Compound; Symmetry; System; Functional; Remark; Direction-averaged hole mass m_h (harmonic mean) [mₑ]
Li6F5Br; P2/m, No. 10; -; DFT (PBE); doubtful; 0.574
HfZr3O8; I-42m; +1.5% biaxial strain in the (110) plane; r2SCAN meta-GGA; -; 1.274
Y3In5N8; Cmm2; on the lattice of Y3Sc5N8; DFT-LDA; doubtful; 0.508
H2TeO3; P1; at 5 GPa; r2SCAN meta-GGA; -; 2.087